{"compound": "In₂CuTe₄", "space_group": "I4̄, No. 82", "method": "GGA-PBEsol", "remark": "doubtful", "density of states within about 0.4 eV of the Fermi level [states/eV per atom]": 0.439}
{"compound": "TaTiSi₄", "space_group": "F222, No. 22", "system": "point defect v_{Ti}⁰, 36-atom cell", "method": "GGA-PBE", "density of states within about 0.4 eV of the Fermi level [states/eV per atom]": 0.314}
{"compound": "Th₄AsP₃", "space_group": "Im3̄m, No. 229", "method": "AM05", "density of states within about 0.4 eV of the Fermi level [states/eV per atom]": 0.691}
{"compound": "Zn₃As₂P₄", "space_group": "P4̄3m, No. 215", "method": "r²SCAN", "density of states within about 0.4 eV of the Fermi level [states/eV per atom]": 0.224}